At the r²SCAN level, a RhZn<sub>5</sub>(001) slab (space group Immm) (outermost layer 2 Zn, subsurface RhZn) shows a surface energy of 1.30 J m-2.

According to r2SCAN+U, a ZnMo<sub>2</sub>O<sub>4</sub>(111) slab (space group Fd-3m) (outermost layer half a plane of Mo, subsurface Zn) has a surface energy of 1.64 J m-2.